{"compound": "BaSnZrTiO6", "space_group": "P4mm", "system": "-0.75% biaxial strain in the (001) plane", "method": "DFT (r2SCAN)", "lattice strain Δd/d_0 of the (001) planes [%]": 1.504}